Simulation summary

Q: What does r2SCAN molecular dynamics give for the recoil ejection of GeH from the surface of Si0.5Ge0.5(100) with Si-bonded OH and Ge-bonded H on each dimer, placed on alternate sides of the row (8.597 eV of recoil energy imparted along the outward normal to the entire GeH moiety, attached via 3 Ge–Si bonds with its Ge lying 2.14 Å beneath the topmost atom, 1.22 nm² simulation cell, 0 K, single run)?
A: The θ_exit (from the surface normal, as the Ge comes clear) is 33 °, the lateral kinetic energy of the Ge atom as it clears the surface is 0.18 eV, the slab kinetic energy as the Ge atom clears the surface is 0.96 eV and the greatest atomic displacement in the substrate at the instant the recoiling Ge escapes is 3.61 angstrom.